Computed values

Within perturbation theory (r²SCAN), Cd2ZnTe2Se [Cmc2_1, orthorhombic] is found to have an AMSET input high-frequency relative permittivity of 7.2.